Task: estimate the r²SCAN-D4//ωB97X-D3(BJ) result for the dipolar dissociation (DD) channel e⁻ + BF(OH) → F⁻ + [B(OH)]⁺ + e⁻ (gas phase) (remark: not checked against measurements).
Answer: 0 K thermochemical threshold energy 11.50 eV

Task: estimate the ωB97M-V with measured sublimation enthalpies result for the reaction Mo((CH3)3CN)2Cl2(g) + 2 AlH3(N(CH3)3)(g) → Mo(s) + 2 AlCl(g) + 3/2 CH3C(CH2)CH3(g) + 2 N(CH3)3(g) + 2 HCN(g) + 5 H2(g) (remark: this method missed its lab check).
Answer: enthalpy change of the reaction at 298 K 4.67 eV

Q: What does rev-vdW-DF2 give for NH2NH* → NHNH* + H* on Rh(111) already carrying 11.9 × 10¹⁴ F adatoms/cm² (cell cross-section 1.01 nm^2) (remark: not checked against measurements)?
A: The reaction energy for separately adsorbed reactants and products is 1.29 eV.

Q: What does DFT (r2SCAN) give for the point defect O_i in zinc-blende Si0.5Ge0.5 (ordered alloy phase, net charge 0) (remark: such values missed their lab check; one k-point can split like atoms by about 0.3 eV)?
A: The defect-induced change in the 2p binding energy of one germanium atom 1.8 Å from the center of the defect (initial-state model, relative to the perfect crystal) is -0.01 eV, the defect-induced change in the 2p binding energy of one germanium atom 2.9 Å from the center of the defect (initial-state model, relative to the perfect crystal) is -0.28 eV, the initial-state contribution to the Ge 2p XPS binding-energy shift from the pristine crystal, averaged over 2 atoms 3.3 Å from the defect centre is -0.18 eV, the initial-state contribution to the Ge 2p XPS binding-energy shift from the pristine crystal, averaged over 2 atoms 3.7 Å from the defect centre is 0.07 eV, the defect-induced change in the 2p binding energy of one germanium atom 4.1 Å from the center of the defect (initial-state model, relative to the perfect crystal) is 0.06 eV and the initial-state contribution to the Ge 2p XPS binding-energy shift from the pristine crystal, averaged over 2 atoms 5.0 Å from the defect centre is -0.09 eV.

Q: What does HSE06 on r²SCAN+rVV10 geometries give for O-doped zinc-blende Ga0.75Sc0.25N with 12.5% anion substitution and compensating cation vacancies on 4.17% of cation sites (unstressed, disorder represented by a single Ga34Sc12N42O6 quasirandom cell) (remark: this method missed its lab check)?
A: The calculated Eg (counting any defect levels) is 2.66 eV.

Q: What does optB88-vdW//rev-vdW-DF2 give for SiBr2I adsorbed on Si-terminated tetragonal MoSi2(112) (remark: the same calculation in rev-vdW-DF2 missed its lab check)?
A: The formation energy referenced to gas-phase HBr, SiH4, HI and H2 is -3.73 eV.

Task: estimate the transition-state theory on rev-vdW-DF2//r²SCAN+rVV10 result for the reaction HfCp2Me2 → C12H15Hf* + H* (by C-H scission; HfCp2Me2 = bis(cyclopentadienyl)dimethylhafnium) on clean W(110) (1.13 nm² supercell, gas pressure 10 Pa) (remark: this method missed its lab check on sticking probabilities; a higher saddle may lie on the way; a lower path may exist; other bonds change too; with estimated vibrations).
Answer: log10(k_rev/s⁻¹) at 250 °C -16.2

Task: estimate the DFT-PBEsol result for substitutional Nb_Si in the a-SiO2-based stack between Mo(110) electrodes, O excess 1.8 nm⁻² (2.6 Å from the electrode's outermost atomic layer at interface 1, bonded to 4 O, 8.9×10¹³ cm⁻²) (remark: one site in one model; includes a wider rearrangement of the stack; only its sign was checked against measurements).
Answer: change in electron barrier height, ΔΦB,n (positive = higher EWF) 0.14 eV

Task: estimate the r²SCAN with half a core hole result for an O atom (neighbours In at 2.00 Å (which has 5 O), In at 2.07 Å (5 O), In at 2.10 Å (6 O)) in In-Ga-O in the amorphous phase (In:Ga at. ratio 3:1) (defect-free, melt-quenched sample 2, broadened by 1 eV, energy scale aligned to the experimental peak of ZnO) (remark: such values missed their lab check; a learned potential made the glass).
Answer: O K-edge XANES onset energy at σ = 0.25 Mb 531.78 eV, center of mass of the O K-edge XAS spectrum between 528 and 548 eV 538.25 eV, energy position of peak 1 of 2 in the O K-edge X-ray absorption near-edge structure 533.4 eV and O K-edge absorption peak energy (2nd of 2 peaks) 537.7 eV

Task: estimate the CCSD(T)//ωB97X-D3(BJ) result for the gas-phase dissociative ionization e⁻ + Me2NNH2 → NMe2 + NH2⁺ + 2 e⁻ (parent molecule: 1,1-dimethylhydrazine).
Answer: 0 K thermochemical threshold energy 13.71 eV

Task: estimate the DFT (r2SCAN) result for an In atom (bonded to 6 O; 3.92 Å from the defect) at an O vacancy (charge 0; the missing O was bonded to 2 In, 1 Ga and 1 Zn; nearest metals In at 1.5 Å, In at 1.7 Å, Ga at 2.3 Å, Zn at 2.9 Å and Ga at 3.4 Å) in amorphous In-Ga-Zn oxide (In:Ga:Zn = 3:1:2) (remark: such values missed their lab check, which had only other elements; a learned potential made the glass; includes a lasting rearrangement of the glass).
Answer: ¹¹⁵In quadrupolar coupling constant C_Q 246 MHz and asymmetry parameter η of the electric field gradient tensor 0.14

Task: estimate the PBE0-D3(BJ)/SMD//B3LYP-D4 result for the aqueous cleavage of the Si-O bond of Si(OH)3-OSi(OH)F2 (a cluster model of SiO2) by HF2⁻ (3 further explicit waters, etchant at 1 mol/L, associative path) (remark: this method missed its lab check; the change with temperature is unreliable).
Answer: log10 of the pseudo-first-order Eyring rate constant per bond in s⁻¹ at 80 °C and 1 mol/L etchant 6.6

Q: What does PBE0-D3(BJ)//ωB97X-D3(BJ) give for the gas-phase dissociative electron attachment e⁻ + n-C6H14 → CH3CHCH2CH2CH2CH3⁻ + H (parent molecule: hexane) (remark: not checked against measurements)?
A: The 0 K thermochemical threshold energy is 4.25 eV.

Q: What does HSE06-D3//r²SCAN+rVV10 give for clean alpha-phase MoO3(010) substrate after ZrCl4 adsorption (associative (non-dissociative) adsorption at 0.77 nm⁻²) (remark: not checked against measurements)?
A: The adsorbate binding energy Eb (more negative = stronger binding) is -0.69 eV.

Task: estimate the DFT-PBEsol result for monoclinic (P21/c) Hf0.5Zr0.5O2 with Al on 6.25% and Ge on 3.12% of cation sites and compensating vacancies on 1.56% of O sites (unstressed, disorder represented by a single Zr15Hf14Al2GeO63 quasirandom cell) (remark: not checked against measurements).
Answer: average high-frequency dielectric constant ε∞ 5.00

Q: What does LAK + Landauer transport give for the (10-12)[1-210] symmetric tilt GB in hcp Re (remark: the same calculation in r2SCAN missed its lab check)?
A: The Sharvin-corrected specific resistance is 0.701 fΩ m², the mean electron reflectivity is 46.7 % and the Landauer G/A is 0.6652 ×10¹⁵ S/m².

Q: What does transition-state theory on r²SCAN+rVV10 give for H2 adsorbed on amorphous HfO2 surface with 6.7 OH groups per nm² on which MoF6 has dissociated into adsorbed MoF5 and F (one O atom moves from the surface to Mo as the product relaxes) (1.19 nm² supercell, gas pressure 10 Pa) (remark: not checked against measurements; one patch of a glass that a learned potential made; the precursor's own reaction is doubtful)?
A: The log10(equilibrium coverage) of the molecularly adsorbed species at 250 °C, as a fraction of sites and with reactions neglected is -7.9.

Q: What does r²SCAN+rVV10//rev-vdW-DF2 give for an adlayer of atomic Sc on Sc/Si-terminated ScSi(010) (axes c < a < b) (cell cross-section 1.16 nm^2) (remark: not checked against measurements; lies above a mixture of thinner and denser layers in rev-vdW-DF2)?
A: The integral formation energy per adsorbate at 8.6 nm⁻², Sc(s) reference is 0.27 eV.

Task: estimate the DFT (r2SCAN) result for an O atom (neighbours Ga at 1.86 Å (which has 4 O), Ga at 1.94 Å (4 O), In at 2.06 Å (5 O); 2.79 Å from the defect) at interstitial H (charge -1; as H on metal; nearest metals Ga at 1.6 Å, Zn at 1.7 Å, Ga at 3.1 Å, Ga at 3.1 Å and Ga at 3.1 Å) in low-density amorphous InGaZnO4 (5.53 g/cm³) (remark: such values missed their lab check; a learned potential made the glass; usually not the lowest form at this charge).
Answer: C_Q (e²qQ/h) of ¹⁷O 3.97 MHz and asymmetry parameter η of the electric field gradient tensor 0.24

Q: What does rev-vdW-DF2 give for benzene adsorbed on Ir(111), with a quarter layer of O in fcc hollows (2×2) (associative (non-dissociative) adsorption at 0.98 nm⁻²) (remark: not checked against measurements; a bond of the surface opens)?
A: The adsorbate binding energy Eb (more negative = stronger binding) is -1.48 eV.

Task: estimate the ωB97M-V/C-PCM//B3LYP-D4 result for the aqueous cleavage of the In-O bond of In(OH)2(H2O)-OZn(OH)(H2O)2 (a cluster model of an oxide of In, Ga, Zn or Sn, such as IGZO or ITO) by water (hydrolysis in pure water, 3 additional explicit water molecules) (remark: this method missed its lab check; the metal has fewer neighbors than in many solids, so may react far more easily than its film; the metal may hold too few waters; ωB97M-V's barriers on metals are below measured ones; forms with a further bridge, which can be much lower, were left out).
Answer: largest free energy barrier at 25 °C measured from the reactants or any preceding minimum 47.7 kJ/mol and log10 k (Eyring, per bond, k in s⁻¹, 25 °C, pure water) 4.4

Q: What does r²SCAN+rVV10 give for ZrO2 + 6.25 at.% Y (cation basis), orthorhombic Pbca, antipolar, with 1.56% of O sites empty to balance the dopant charge (lattice-matched to the polar phase's (001) plane under -1% biaxial strain, own minimum-energy orientation, cation disorder from a single Zr30Y2O63 SQS)?
A: The effective coordination number around Y is 6.4, the mean bond length at Y sites is 2.252 Å, the effective coordination number around Zr is 6.7, the mean bond length at Zr sites is 2.142 Å, the effective coordination number around O is 3.4 and the mean bond length at O sites is 2.144 Å.

Task: estimate the ωB97M-V/SMD//B3LYP-D4 result for the aqueous-phase hydrolysis of the Ge-S linkage by water in the GeH2(OH)-SGeH3 cluster representing GeS2 (in neat water with 3 additional explicit waters, associative route) (remark: this method missed its lab check; rough, as its top isn't a saddle).
Answer: gas-phase electronic contribution to ΔG‡ at 25 °C 83.9 kJ/mol, continuum solvation component of the Gibbs free energy barrier at 25 °C -38.3 kJ/mol, vibrational zero-point term in the activation Gibbs energy at T = 25 °C 2.8 kJ/mol, thermal enthalpy term ΔH‡_therm of the Gibbs energy of activation at 25 °C -2.7 kJ/mol and entropic contribution (−TΔS‡) to the Gibbs free energy of activation at 25 °C 49.5 kJ/mol

Q: What does DFT-PBEsol give for O on N's site in a stack of amorphous SiO2 between TaN(001) electrodes with 4.0 more O per nm² (3.5 Å inside the electrode from interface 2, at a site bonded to 6 Ta, 8.0×10¹³ per cm²) (remark: one site in one model; the defect moves or rebonds away from this site; only its sign was checked against measurements)?
A: The change in electron barrier height, ΔΦB,n (positive = higher EWF) is -0.02 eV.

Q: What does RPBE give for epitaxial Nb strained to the in-plane lattice of Pt(100) (remark: the same calculation in r2SCAN+rVV10 missed its lab check on wetting)?
A: The wetting energy per atom for monolayer 1 (relative to unstrained bulk metal, negative if wetting is favorable) is -0.27 eV, the ΔE per atom for adding monolayer 2 from unstrained bulk metal is -0.29 eV, the ΔE per atom for adding monolayer 3 from unstrained bulk metal is 0.28 eV, the difference in surface energy between the 1 ML-covered and clean substrate, film atoms referenced to the bulk metal is -0.54 J/m², the cohesive energy per atom of the first monolayer on the substrate, including film–substrate bonding, vs. free atoms (positive = bound) is 6.66 eV and the burial energy per atom of the first monolayer, below the substrate's top layer is -1.71 eV.

Q: What does HSE06 on r²SCAN geometries give for an O atom (neighbours Zn at 1.94 Å (which has 4 O), In at 2.11 Å (5 O), In at 2.17 Å (6 O), In at 2.17 Å (6 O); 2.59 Å from the defect) at interstitial H (charge 0; as H on metal; nearest metals Zn at 1.7 Å, In at 2.7 Å, In at 2.7 Å, In at 2.8 Å and In at 3.0 Å) in amorphous In-Ga-Zn oxide (In:Ga:Zn = 4:1:1) (remark: a learned potential made the glass; this form is never the stable one in HSE06)?
A: The isotropic hyperfine interaction constant of the ¹⁷O nucleus is -20.2 MHz, the ¹⁷O hyperfine principal value (smallest in magnitude) is -10.4 MHz, the principal value of A(¹⁷O) with the second-largest magnitude is -10.8 MHz and the principal ¹⁷O hyperfine coupling constant of largest magnitude is -39.5 MHz.

Q: What does harmonic transition-state theory on rev-vdW-DF2 give for CH2NH2* → CH2NH* + H* on Al/Sc-terminated Al3Sc(111) (remark: this method missed its lab check on barriers)?
A: The log10 kf(200 °C) in s⁻¹ is 3.3, the log10 kf(300 °C) in s⁻¹ is 5.0, the log10 kf(400 °C) in s⁻¹ is 6.1 and the log10 of the reverse rate constant in s⁻¹ at 300 °C, per site at unit coverages is -1.0.

Task: estimate the PBEsol on r²SCAN+rVV10 geometries result for an unsupported 8-cation-layer Hf0.5Zr0.5O2 (-101) slab cleaved from the monoclinic P21/c phase (alternating Hf/Zr layers, coverage of 4 H2O per 35 Å² surface cell on each side) (remark: not checked against measurements; some molecules are loosely bound and turn easily; sensitive to the arrangement of H).
Answer: size of the vacuum-level shift from one face to the other 0.00 eV

Q: What does r²SCAN+rVV10 give for the band of the symmetric C-H stretch of CH2 bonded to C and N (the lower in wavenumber of 2 such; one mode per cell) at the reacting site after the step Hf(NEtMe)4 → Hf(NEtMe)3* + NEtMe* on p(2×2) buckled-dimer reconstruction of clean Si(100) (supercell cross-section 1.2 nm²) (remark: the product may have lower forms)?
A: The ω_harm is 2915 cm⁻¹, the Morse estimate of the anharmonic vibrational wave number is 2781 cm⁻¹ and the harmonic frequency with H replaced by D is 2120 cm⁻¹.

Q: What does HSE06 on r²SCAN+rVV10 geometries give for monoclinic (P21/c) Hf0.5Zr0.5O2 with Ga on 3.12% of cation sites and F on 1.56% of anion sites (unstressed, disorder represented by a single Zr16Hf15GaO63F quasirandom cell) (remark: not checked against measurements)?
A: The calculated Eg (counting any defect levels) is 5.34 eV.

Task: estimate the DFT-PBEsol result for interstitial F in Nb (Im-3m) (in the lowest form on its migration path) (remark: this method missed its lab check).
Answer: relaxation volume 10.9 Å3

Q: What does RPBE//rev-vdW-DF2 give for the surface reaction C2H5(ads) + O(ads) → C2H4(ads) + OH(ads) on Ru(0001)?
A: The Ea relative to separately adsorbed reactants is 1.31 eV.